## Cs1 Mg1 Se3 Y1 (P21/m, no. 11)
r2SCAN+rVV10 results
Cs-site Vzz: -4.42 ×10²¹ V/m²
EFG asymmetry (Cs): 0.90
unsigned quadrupole coupling constant (QCC) of Cs: 0.367 MHz
highest ν_NQR(Cs): 0.072 MHz
Y-site Vzz: 2.96 ×10²¹ V/m²
EFG asymmetry (Y): 0.70